First-principles data

When Rb2KCaCl5 (space group #71) is calculated with r²SCAN+rVV10, the effective mass of holes in the b direction is 0.81 m0. When tetragonal LiCa$_{2}$C$_{3}$H (space group P4/mbm, tetragonal) is calculated with DFT-r2SCAN, the ab-plane hole mass is 0.28 m0 and the c-axis hole effective mass is 1.5 m0. When triclinic Br$_{8}$CsFe$_{2}$Sr (space group P-1, triclinic) is calculated with r²SCAN+U+rVV10, the hole effective mass at 3 degrees from the crystallographic a direction is 16 m0. When monoclinic B$_{4}$Ca$_{3}$Mn$_{3}$O$_{15}$Y (space group Pm, monoclinic) is calculated with r²SCAN+U, the effective mass of holes in the b direction is 2.0 m0, the hole effective mass at 4 degrees from the crystallographic a direction is 12 m0 and the hole mass 4° off the ab-plane normal is 46 m0. We ran DFT-r2SCAN on cryolite-type AlH$_{6}$Na$_{3}$ and found that its hole band mass in a direction inclined at 4° to [001] is 1.2 m0, its effective mass of holes in the b direction is 2.3 m0 and its hole effective mass at 4 degrees from the direction perpendicular to the bc plane is 4.5 m0. We ran r²SCAN+U on triclinic CoFLi$_{8}$O$_{5}$ (space group P1, triclinic) and found that its hole effective mass at 3 degrees from the crystallographic a direction is 9.7 m0 and its hole effective mass m$_{h}$* at 3° from the b* axis is 15 m0. When Ga3AsSe3 (space group Cm) is calculated with r²SCAN+rVV10, the effective mass of holes in the b direction is 0.30 m0, the m$_{h}$* along [10−1] is 3.3 m0 and the hole mass 24° off the ab-plane normal is 4.5 m0. We ran DFT-r2SCAN on monoclinic AtFr$_{2}$O$_{6}$Rb$_{3}$ (space group C2/m, monoclinic) and found that its m$_{h}$* along [101] is 5.5 m0, its m$_{h}$* along [10−1] is 9.0 m0 and its effective mass of holes in the b direction is 19 m0. We ran r²SCAN+rVV10 on orthorhombic AuCdRbS$_{2}$ (space group Pcca, orthorhombic) and found that its effective mass of holes in the a direction is 0.64 m0, its effective mass of holes in the b direction is 0.83 m0 and its c-axis hole effective mass is 2.3 m0. We ran DFT-r2SCAN on orthorhombic BeSe$_{2}$Zn (space group Pna2$_{1}$, orthorhombic) and found that its effective mass of holes in the a direction is 0.74 m0, its effective mass of holes in the b direction is 0.80 m0 and its c-axis hole effective mass is 1.3 m0. When hexagonal La$_{4}$O$_{13}$Si$_{3}$Sr (space group P6$_{3}$, hexagonal) is calculated with DFT-r2SCAN, the ab-plane hole mass is 25 m0 and the c-axis hole effective mass is 0.93 m0. When orthorhombic AuH$_{4}$K$_{3}$ (space group Pmmn, orthorhombic) is calculated with DFT-r2SCAN, the c-axis hole effective mass is 3.2 m0, the effective mass of holes in the a direction is 3.8 m0 and the effective mass of holes in the b direction is 6.7 m0.